monoclinic NaAgMnTe2 in Cm, 0.5 GPa; hybrid DFT (HSE06); magnetic moment 0.00 μB per atom
cubic Fe7InN2 in Fm-3m, +1.5% (001) biaxial strain; HISS (remark: doubtful); magnetic moment 1.80 μB per atom
rhombohedral CuBi2PtO6 in R3; r2SCAN-L; magnetic moment 0.10 μB per atom
trigonal CoNi3PbGe in P3m1; DFT (PBEsol); magnetic moment 0.06 μB per atom
MnAl2TiO6 in R3, +0.5% biaxial strain in the (0001) plane; LC-ωPBE (remark: not the ground state); magnetic moment 0.50 μB per atom
tetragonal Ba2RuNbO6 in P4/mmm, P4/mmm-type order, 33% pairs of dissimilar atoms; DFT (PBEsol); magnetic moment 0.10 μB per atom
orthorhombic SrCuCrS3 in Cmcm, parallel spin configuration; DFT (PBEsol); magnetic moment 0.50 μB per atom
monoclinic Co5Pd2Ni5 in C2/m, -2% (010) biaxial strain; DFT (r2SCAN); magnetic moment 1.14 μB per atom
tetragonal Co8Ag in I4/mmm; DFT (r2SCAN); magnetic moment 1.58 μB per atom
hexagonal iron diboride in P6/mmm, at the lattice parameters of AlB2; hybrid DFT (HSE06); magnetic moment 1.20 μB per atom
tetragonal Mn2Co4SiGe in P4/mmm; optB88-vdW; magnetic moment 1.25 μB per atom
tetragonal Zr2TaMn3 in P4/mmm, under uniaxial strain of +0.8% in the [001] direction; DFT (r2SCAN); magnetic moment 0.90 μB per atom
rhombohedral Ca2MgRhO6 in R-3, at the lattice parameters of Sr2MgRhO6; DFT (r2SCAN); magnetic moment 0.30 μB per atom
tetragonal FePt12In3 in P4/mmm; mBEEF; magnetic moment 0.30 μB per atom
tetragonal Cs3FeO4 in I4/mmm; LAK; magnetic moment 0.62 μB per atom
Ba2CoZnO2S2 in P3m1; B3PW91; magnetic moment 0.38 μB per atom